DFT results

When an O atom (bonded to 1 In and 2 Ga at 1.82 to 2.19 Å) in amorphous In-Ga oxide (In:Ga = 1:1) (defect-free, quenched sample 2) is calculated with HSE06 on r2SCAN geometries (remark: such values missed their lab check; a learned potential made the glass), the ¹⁷O NMR quadrupolar coupling parameter C_Q is 5.12 MHz.
We ran LAK on r2SCAN geometries on an O atom (bonded to 1 In and 2 Zn; 3.01 Å from the defect) at an O vacancy (charge 0; the missing O was bonded to 2 In, 1 Ga and 1 Zn; nearest metals Ga at 1.4 Å, In at 2.0 Å, Zn at 2.5 Å, In at 2.7 Å and Zn at 3.2 Å) in a-InGaZnO4 (remark: such values missed their lab check; a learned potential made the glass; the sign means little, as η is near 1) and found that its ¹⁷O NMR quadrupolar coupling parameter C_Q is 4.10 MHz.
When an O atom (bonded to 1 Ga and 2 Zn; 3.05 Å from the defect) at an O vacancy holding one H (charge -1; as H on metal; the missing O was bonded to 2 Ga and 2 Zn; nearest metals Ga at 1.3 Å, Zn at 1.8 Å, Zn at 2.1 Å, Zn at 3.2 Å and Zn at 3.4 Å) in Ga-Zn-O in the amorphous phase (Ga:Zn at. ratio 1:1) is calculated with HSE06 on r2SCAN geometries (remark: such values missed their lab check; a learned potential made the glass; metals trap two of the electrons, and in HSE06 such forms are almost never as stable as charge +1), the ¹⁷O NMR quadrupolar coupling parameter C_Q is 4.88 MHz.
We ran HSE06 on r2SCAN geometries on an O atom (bonded to 1 In, 1 Ga and 1 Zn at 1.83 to 2.14 Å) in a-InGaZnO (In:Ga:Zn = 1:2:1) (defect-free, quenched sample 3) (remark: such values missed their lab check; a learned potential made the glass) and found that its ¹⁷O NMR quadrupolar coupling parameter C_Q is 4.98 MHz.
We ran r2SCAN on an O atom (bonded to 1 Ga and 3 Zn; 2.86 Å from the defect) at an O vacancy holding one H (charge +1; as H on metal; the missing O was bonded to 2 Ga and 1 Zn; nearest metals Ga at 1.9 Å, Zn at 1.9 Å, Ga at 2.4 Å, Ga at 2.4 Å and Ga at 3.4 Å) in amorphous In-Ga-Zn oxide (In:Ga:Zn = 2:1:1) (remark: such values missed their lab check; a learned potential made the glass) and found that its ¹⁷O NMR quadrupolar coupling parameter C_Q is -2.91 MHz and its electric field gradient asymmetry parameter is 0.27.
When an O atom (bonded to 2 In and 2 Zn; 3.71 Å from the defect) at an O vacancy (charge 0; the missing O was bonded to 2 In and 1 Zn; nearest metals In at 1.7 Å, Zn at 1.7 Å, In at 1.8 Å, Zn at 3.4 Å and Zn at 3.5 Å) in In-Zn-O in the amorphous phase (In:Zn at. ratio 1:1) is calculated with r2SCAN (remark: such values missed their lab check; a learned potential made the glass), the ¹⁷O NMR quadrupolar coupling parameter C_Q is -2.05 MHz and the electric field gradient asymmetry parameter is 0.26.
When an O atom (bonded to 3 In and 1 Zn at 2.01 to 2.25 Å) in a-InGaZnO (In:Ga:Zn = 5:1:3) (defect-free, quenched sample 1) is calculated with LAK on r2SCAN geometries (remark: such values missed their lab check; a learned potential made the glass; the sign means little, as η is near 1), the ¹⁷O NMR quadrupolar coupling parameter C_Q is 1.82 MHz.
We ran HSE06 on r2SCAN geometries on an O atom (bonded to 4 Zn; 3.00 Å from the defect) at an O vacancy holding one H (charge +1; as H on metal; the missing O was bonded to 1 In and 3 Zn; nearest metals Zn at 1.6 Å, Zn at 2.3 Å, In at 2.3 Å, Zn at 2.9 Å and Zn at 3.6 Å) in In-Zn-O in the amorphous phase (In:Zn at. ratio 1:2) (remark: such values missed their lab check; a learned potential made the glass; includes a lasting rearrangement of the glass) and found that its ¹⁷O NMR quadrupolar coupling parameter C_Q is 2.42 MHz.